Computed values

Co4NiAl3 (P4mm, #99) by r2SCAN -> atomic volume 11.8 Å³/atom
TiCoNiAl (P42/mmc, #131) by optB86b-vdW -> N(E) within ~0.4 eV of EF 0.815 states/eV per atom
HfCuPb (Pnma, #62), -2% (100) biaxial strain by MACE-MPA-0 (machine-learned potential) (remark: doubtful: it relaxed to a cell whose proportions differ from the given one's by over 8%) -> atomic volume 19.6 Å³/atom
NaCu2LaSb2 (P-3m1, #164) by r2SCAN -> N(E) within ~0.2 eV of EF 0.112 states/eV per atom